DFT results

IrMo3Te5 [P31m] by r2SCAN+rVV10 -> cell volume per atom 27.1 Å³ per atom
Cu4Ti3O8 [P2/m] by r²SCAN -> cell volume per atom 11.9 Å³ per atom
HfRu5Cu2 [P3], no spin by r²SCAN -> cell volume per atom 14.2 Å³ per atom
Li3Co2Pt7Ga4 [P4/nmm] by GGA-PBEsol -> cell volume per atom 13.2 Å³ per atom
LiAl2NbO6 [R3] by r²SCAN -> G 109 GPa, Young's modulus 273 GPa
NaCl-type tin monoarsenide, NSP calculation by r2SCAN+rVV10 -> theoretical density 6.85 g/cm³, atomisation energy per atom 3.35 eV per atom, N(EF) 0.302 per eV per atom
MnCoAl2 [Imma] by r²SCAN -> highest magnetic moment on any atom 3.26 Bohr magnetons, saturation magnetisation μ_0M_s 0.00 T, magnitude of the spin polarisation of the Fermi-level density of states 0.00 %, min(E_non-FM) − EFM -25.2 meV per magnetic atom
Zr5CSb3 [P6_3/mcm], (21-30) surface by r²SCAN -> work function 4.12 eV
TiTaFe4SnGe [P4/mmm], double counting: fixed, bands: pbesol, kelvin: 600 by PBEsol+DMFT at 600 K with a fixed double counting, paramagnetic -> gap in the paramagnetic DMFT spectral function 0.0 eV, m*/m_DFT from DMFT 1.95, γ_DMFT per f.u. 39.3 mJ/(mol K²), largest long-lived local moment of the paramagnet along a single axis from dynamical mean-field theory 0.53 Bohr magnetons, maximum instantaneous local moment along a single axis (DMFT) 1.76 Bohr magnetons
MnRu7Si8 [R3], double counting: fixed, bands: pbesol, kelvin: 600 by PBEsol+DMFT at 600 K with a fixed double counting -> percentage of magnetic-ion-derived states at the poorer edge of the DMFT gap Eg, reported as 0 if Eg is zero or set by a wide band 0.00 %
CuGa2Si2N5 [Pbcn] by r²SCAN -> theoretical density 5.00 g/cm³, ΔE vs. competing phases 116 meV per atom, atomisation energy per atom 5.03 eV per atom
SrPtSe2 [P2_1/m] by r²SCAN -> heat of formation -1.24 eV per atom
W2FeSn [P2/m] by r²SCAN -> computed E_gap 0.00 eV
boron subarsenide [R-3m] by r2SCAN+rVV10 -> theoretical density 3.61 g/cm³, ΔE vs. competing phases -178 meV per atom, atomisation energy per atom 6.05 eV per atom [experimental value: density 3.583 g/cm³ (boron carbide type, rhombohedral, 300 K, X-ray)]
Ti13Ga3B20 [P-6m2] by r²SCAN -> heat of formation -1.01 eV per atom
Li2MgCdHfO5 [Cm] by r²SCAN -> computed E_gap 3.46 eV